A surface Pt atom (bonded to 9 Pt, and to Ge of the adsorbate; 0.1 Å above the adsorbate-free surface's top heavy atom) beside the adsorbed product of the step GeH4 → GeH3* + H* on adsorbate-free Pt (111) facet (coverage = 0.94/nm2) was studied in r²SCAN+rVV10 (remark: the program warned about the relaxation's electronic state; the product may have lower forms), where its length of the shortest platinum–platinum bond equals 2.76 Å, its d_max(Pt–Pt) equals 2.86 Å and its Pt–Ge bond length to the adsorbate equals 2.41 Å.